We ran rev-vdW-DF2 on the band of the rock of CH2 bonded to C and Mo (mixed with the rock of CH3 bonded to C; one mode per cell) at the reacting site after the step O-MoCl4* + BEt3 → O-MoEtCl3* + BEt2Cl (earlier: MoCl5 binds at O-H and loses Cl as HCl) on low-cristobalite SiO₂(101) (single-silanol coverage: 4.9 nm⁻²) (cell covering 1.6 square nanometres) (remark: not checked against measurements; the product may have lower forms) and found that its out-of-plane IR intensity per cell is 0.0 km/mol.